With HSE06 hybrid DFT, we obtain for a MgCd2STe2(010) slab (Cm) (8.8-Å-thick slab) an IP of 6.25 eV.